{"compound": "amorphous SiO₂ with 4.1 OH per 100 Å² of surface", "system": "reaction GeH4 → GeH3* + H* (with the H going to the surface's O, opening one of the surface's Si-O bonds), 1.45 nm² periodic slab model", "method": "r2SCAN+rVV10", "remark": "one patch of a glass that a learned potential made; the reference surface relaxed to a lower form; the slab has a lower form", "H–O separation at the saddle point for the bond that forms [Å]": 1.20, "Ge–Si separation at the saddle point for the bond that forms [Å]": 2.70, "dTS(Ge–H) of the bond cleaved in the reaction [Å]": 1.87, "dTS(O–Si) of the bond cleaved in the reaction [Å]": 1.84, "lower bound on ν_imag of the transition state [1/cm]": 1116}